Computed values

## La3Y3Zn3Al2Ga (No. 44)
DFT-PBEsol results
formation energy from the elements: -0.38 eV/atom

## Ge2Si5C (Pmm2)
DFT-HSE06 results
atomic volume: 18.0 Å3/atom

## SrTiPt (P4/nmm)
DFT-HSE06 results
electronic DOS in a window of about ±0.2 eV centered on the Fermi energy: 0.743 states/eV per atom
GH: 23.65 GPa
modulus of elasticity (Hill average): 60.59 GPa
stiffness matrix element C11: 117.0 GPa
stiffness matrix element C12: 46.94 GPa
stiffness matrix element C13: 34.79 GPa

## SrCaAuAg (No. 38)
DFT-PBEsol results
formation energy from the elements: -0.52 eV/atom

## AgAl (No. 141), lattice fixed to that of AgIn
DFT-r2SCAN results
electronic DOS in a window of about ±0.2 eV centered on the Fermi energy: 0.372 states/eV per atom
direction-averaged Drude plasma frequency: 8.233 eV
unscreened plasma energy in the basal plane: 8.359 eV
c-axis Drude plasma frequency: 7.975 eV
mean ρ0 × λ over crystal directions: 8.822 10⁻¹⁶ Ω m²
basal-plane ρλ: 8.669 10⁻¹⁶ Ω m²

## BeCdSn2P4 (No. 82)
DFT (LDA) results
atomic volume: 21.5 Å3/atom

## Ca2IrRhN2 (Pmmm)
TM results
electronic DOS in a window of about ±0.4 eV centered on the Fermi energy: 0.415 states/eV per atom

## Sn3STe3Se2 (No. 1)
optB86b-vdW results
electronic DOS in a window of about ±0.2 eV centered on the Fermi energy: 0.511 states/eV per atom